Calculated properties

Task: estimate the r²SCAN+rVV10 result for Ca3Te2S in P-3m1 (at 300 K).
Answer: lattice thermal conductivity 4.6 W/(m K), isotopically pure lattice thermal conductivity 4.7 W/(m K), lattice thermal conductivity in 100 nm grains 3.0 W/(m K), lattice thermal diffusivity 3.3 mm²/s, isochoric heat capacity 1.38 MJ/(m³ K) and heat capacity weighted anharmonic linewidth percent of frequency 1.3

Task: estimate the r²SCAN+rVV10 result for MnPd2O6 in P-31m (at 300 kelvin).
Answer: lattice thermal conductivity 110 W/(m K), isotopically pure lattice thermal conductivity 120 W/(m K), lattice thermal conductivity in 100 nm grains 43 W/(m K), lattice thermal diffusivity 40 mm²/s, isochoric heat capacity 2.65 MJ/(m³ K) and heat capacity weighted anharmonic linewidth percent of frequency 0.26

Q: What does r²SCAN+U give for Sr2FePtO6 in P2_1/c (at 600 kelvin)?
A: The lattice thermal conductivity (a) is 1.5 W/(m K), the lattice thermal conductivity (b) is 1.6 W/(m K) and the lattice thermal conductivity (c) is 1.4 W/(m K).

Q: What does r²SCAN+U give for Cu2NiGeO4 in P2/m (at 600 kelvin)?
A: The lattice thermal conductivity is 11 W/(m K), the isotopically pure lattice thermal conductivity is 11 W/(m K), the lattice thermal conductivity in 100 nm grains is 6.6 W/(m K), the lattice thermal diffusivity is 3.1 mm²/s, the isochoric heat capacity is 3.55 MJ/(m³ K) and the heat capacity weighted anharmonic linewidth percent of frequency is 3.7.

Task: estimate the r²SCAN+rVV10 result for Ba2ZnS3 in Pnma (at 300 kelvin).
Answer: lattice thermal conductivity 2.2 W/(m K), isotopically pure lattice thermal conductivity 2.2 W/(m K), lattice thermal conductivity in 100 nm grains 1.5 W/(m K), lattice thermal diffusivity 1.5 mm²/s, isochoric heat capacity 1.48 MJ/(m³ K) and heat capacity weighted anharmonic linewidth percent of frequency 2.0

Task: estimate the r2SCAN result for Ba3SrMg2Si4O14 in Cm (at 300 K).
Answer: lattice thermal conductivity (a) 3.1 W/(m K), lattice thermal conductivity (b) 3.0 W/(m K) and lattice thermal conductivity (c) 2.1 W/(m K)

Task: estimate the r2SCAN result for gadolinium orthotantalate (GdTaO4) in P2/c (at 300 kelvin).
Answer: lattice thermal conductivity 7.0 W/(m K), isotopically pure lattice thermal conductivity 7.1 W/(m K), lattice thermal conductivity in 100 nm grains 4.7 W/(m K), lattice thermal diffusivity 2.8 mm²/s, isochoric heat capacity 2.52 MJ/(m³ K) and heat capacity weighted anharmonic linewidth percent of frequency 1.8

Q: What does r2SCAN give for Hf3NiPd3As4 in Pm (at 300 kelvin) (remark: metallic, and in good metals electrons carry most of the heat; the lattice part leaves out scattering by electrons, so may be too high)?
A: The lattice thermal conductivity is 2.8 W/(m K), the isotopically pure lattice thermal conductivity is 2.8 W/(m K), the lattice thermal conductivity in 100 nm grains is 1.9 W/(m K), the lattice thermal diffusivity is 1.2 mm²/s, the isochoric heat capacity is 2.26 MJ/(m³ K) and the heat capacity weighted anharmonic linewidth percent of frequency is 1.9.